r²SCAN+rVV10 gives BaCdSnTe4 (Ama2) a magnetic moment per atom of 0.00 μB/atom.